Q: What does r2SCAN give for an O atom (bonded to 1 Ga and 2 Zn; to 1 Ga and 3 Zn without the defect; 1.88 Å from the defect) at interstitial H (charge -1; as a hydroxyl; nearest metals Ga at 2.4 Å, In at 2.5 Å, Zn at 2.6 Å, In at 2.6 Å and Ga at 3.5 Å) in melt-quenched amorphous InGaZnO4 (quench rate 3 K/ps) (remark: such values missed their lab check; a learned potential made the glass; metals trap two of the electrons, and in HSE06 such forms are almost never as stable as charge +1; includes a lasting rearrangement of the glass)?
A: The quadrupole coupling C_Q of ¹⁷O is -4.92 MHz and the field-gradient asymmetry η is 0.53.